* yttrium hafnium nitride Y5HfN6 in C2/m, (010) slab, 10.1-Å-thick slab: HSE12s (remark: doubtful: it includes the strain energy of another functional's geometry) E_surf 2.18 J/m^2
* cesium calcium manganese chloride CsCaMnCl6 in C2, (100) slab, 13.8-Å-thick slab: N12 (remark: doubtful: it includes the strain energy of another functional's geometry) E_surf 0.08 J/m^2